Computed values

At the r2SCAN level, CdBeSe2 [Cm] shows a mean on site force constant (Cd) of 98 N/m, a mean on site force constant (Be) of 99 N/m and a mean on site force constant (Se) of 136 N/m.

At the r2SCAN+rVV10 level, Gd3Au3Bi4 [I-43d] shows a mean on site force constant (Gd) of 75 N/m, a mean on site force constant (Au) of 103 N/m and a mean on site force constant (Bi) of 111 N/m.

At the r2SCAN level, PbCdOCl2 [P21/c, #14] shows a mean on site force constant (Pb) of 109 N/m, a mean on site force constant (Cd) of 119 N/m, a mean on site force constant (O) of 148 N/m and a mean on site force constant (Cl) of 52 N/m.

At the r2SCAN level, MnAlSi [Pnma, #62] shows a mean on site force constant (Mn) of 278 N/m, a mean on site force constant (Al) of 212 N/m and a mean on site force constant (Si) of 189 N/m.

At the r2SCAN+rVV10 level, Cu2CrS4 [P-42m, #111] shows a mean on site force constant (Cu) of 123 N/m, a mean on site force constant (Cr) of 423 N/m and a mean on site force constant (S) of 169 N/m.

At the r2SCAN level, Eu2MgSi2O7 [P-421m, #113] shows a mean on site force constant (Eu) of 107 N/m, a mean on site force constant (Mg) of 231 N/m, a mean on site force constant (Si) of 740 N/m and a mean on site force constant (O) of 289 N/m.

At the r2SCAN level, Cs2Sb3O(PO4)3 [P-1, #2] shows a mean on site force constant (Cs) of 33 N/m, a mean on site force constant (Sb) of 285 N/m, a mean on site force constant (P) of 975 N/m and a mean on site force constant (O) of 312 N/m.

According to r2SCAN+rVV10, RhSbS4 [C2/m, #12] has a mean on site force constant (Rh) of 304 N/m, a mean on site force constant (Sb) of 226 N/m and a mean on site force constant (S) of 149 N/m.